Simulation summary

ordered BiSI₀.₅Br₀.₅ (space group Pmm2) by r2SCAN+rVV10 -> electron density-of-states effective mass 0.90 m_e, minimum directional electron effective mass 0.08 m_e, maximum directional electron effective mass 2.64 m_e, interband spacing to the next-higher band at the electron band edge 0.01 eV, hole DOS mass 1.78 m_e, hole effective mass in the lightest direction 0.52 m_e
2H-molybdenum sulfoselenide by r2SCAN+D4 -> electron density-of-states effective mass 2.20 m_e, smallest splitting between the lowest and next conduction bands near the conduction band minimum 0.00 eV, minimum directional electron effective mass 0.63 m_e, maximum directional electron effective mass 0.68 m_e, interband spacing to the next-higher band at the electron band edge 0.70 eV, hole DOS mass 0.85 m_e